Simulation summary

When a 3-layer WSe2 nanosheet with AbA–BcB–CbC interlayer registry (sites labeled bottom to top, uppercase for anions and lowercase for cations) is calculated with rev-vdW-DF2 with spin-orbit coupling (remark: not checked against measurements), the layer 2 contribution to the CBM (layers counted from the bottom) is 47 % and the layer 3 contribution to the CBM (layers counted from the bottom) is 12 %.
When a stack of MoS2, MoS2 and WS2 (bottom to top) in AbA BaB CbC stacking (sites lettered from the bottom, anions in capitals, strained to a common lattice) is calculated with r²SCAN+rVV10 (remark: not checked against measurements), the layer 2 contribution to the CBM (layers counted from the bottom) is 100 % and the layer 3 contribution to the CBM (layers counted from the bottom) is 0.00 %.
We ran r²SCAN+rVV10 on a stack of MoSe2, WSe2 and WSe2 (bottom to top) in AbA BaB AbA stacking (sites lettered from the bottom, anions in capitals, strained to a common lattice) (remark: not checked against measurements) and found that its layer 2 contribution to the CBM (layers counted from the bottom) is 0.00 % and its layer 3 contribution to the CBM (layers counted from the bottom) is 0.00 %.
When a stack of α-In2Se3 (fourfold side down), α-In2Se3 (fourfold side up) and α-In2Se3 (fourfold side down) (bottom to top) in AbBcA CbAaC BcCaB stacking (sites labeled bottom to top, uppercase for anions and lowercase for cations) is calculated with HSE06 on r²SCAN+rVV10 geometries (remark: not checked against measurements), the layer 2 contribution to the CBM (layers counted from the bottom) is 47 % and the layer 3 contribution to the CBM (layers counted from the bottom) is 39 %.
We ran rev-vdW-DF2 with spin-orbit coupling on a 3-layer stack of WSi2N4 in AbBcBbA BaAcAaB AbBcBbA stacking (sites labeled bottom to top, uppercase for anions and lowercase for cations) (remark: not checked against measurements) and found that its layer 2 contribution to the CBM (layers counted from the bottom) is 33 % and its layer 3 contribution to the CBM (layers counted from the bottom) is 33 %.
We ran rev-vdW-DF2 with spin-orbit coupling on parallel-stacked 3-layer WS2 with an AbA BcB AbA sequence (sites labeled bottom to top, uppercase for anions and lowercase for cations) (remark: not checked against measurements) and found that its layer 2 contribution to the CBM (layers counted from the bottom) is 38 % and its layer 3 contribution to the CBM (layers counted from the bottom) is 31 %.
When a 3-layer stack of GaS in AbbA CaaC AbbA stacking (sites labeled bottom to top, uppercase for anions and lowercase for cations) is calculated with HSE06 on r²SCAN+rVV10 geometries (remark: not checked against measurements), the layer 2 contribution to the CBM (layers counted from the bottom) is 56 % and the layer 3 contribution to the CBM (layers counted from the bottom) is 22 %.
When 3-layer MoS2 with AbA BcB CaC stacking (sites labeled bottom to top, uppercase for anions and lowercase for cations) is calculated with rev-vdW-DF2 with spin-orbit coupling (remark: not checked against measurements), the layer 2 contribution to the CBM (layers counted from the bottom) is 44 % and the layer 3 contribution to the CBM (layers counted from the bottom) is 14 %.
When a stack of α-In2Se3-type In2S3 (fourfold side down), α-In2Se3-type In2S3 (fourfold side up) and α-In2Se3-type In2S3 (fourfold side down) (bottom to top) in AbBcA BcAaB AbBcA stacking (sites labeled bottom to top, uppercase for anions and lowercase for cations) is calculated with rev-vdW-DF2 with spin-orbit coupling (remark: not checked against measurements), the layer 2 contribution to the CBM (layers counted from the bottom) is 44 % and the layer 3 contribution to the CBM (layers counted from the bottom) is 39 %.
When parallel-stacked 3-layer MoSe2 with an AbA BcB AbA sequence (sites labeled bottom to top, uppercase for anions and lowercase for cations) is calculated with r²SCAN+rVV10 (remark: not checked against measurements), the layer 2 contribution to the CBM (layers counted from the bottom) is 43 % and the layer 3 contribution to the CBM (layers counted from the bottom) is 29 %.
When a 3-layer stack of H-MoTe2 in AbA CaC AcA stacking (sites lettered from the bottom, anions in capitals) is calculated with r²SCAN+rVV10 (remark: not checked against measurements), the layer 2 contribution to the CBM (layers counted from the bottom) is 52 % and the layer 3 contribution to the CBM (layers counted from the bottom) is 33 %.